{"formula": "aluminum nitride", "case": "Ge–C defect pair (GeAl–CN), charge -1, spin 1/2, about Cs symmetry, nucleus: Al with 4 N at 1.85 to 1.91 Å, 3.16 Å from the atom with the most spin, mean of 2 alike", "xc": "HSE", "remark": "this charge is never the stable one; rough, as it's sensitive to the k-mesh; the isotropic part lacks core polarization", "smallest-magnitude principal value of the ²⁷Al hyperfine tensor [MHz]": 8.68, "intermediate-magnitude principal value of the ²⁷Al hyperfine tensor [MHz]": 9.23, "largest-magnitude principal value of the ²⁷Al hyperfine tensor [MHz]": 12.5}
{"formula": "α-Al2O3", "sg": "R-3c", "case": "Ga on Al's site next to Y on Al's site, charge +1, spin 1/2, about C1 symmetry, nucleus: Al with 6 O at 1.83 to 1.95 Å, 1.93 Å from the atom with the most spin", "xc": "HSE", "remark": "the isotropic part lacks core polarization", "smallest-magnitude principal value of the ²⁷Al hyperfine tensor [MHz]": -13.9, "intermediate-magnitude principal value of the ²⁷Al hyperfine tensor [MHz]": -17.5, "largest-magnitude principal value of the ²⁷Al hyperfine tensor [MHz]": -17.6}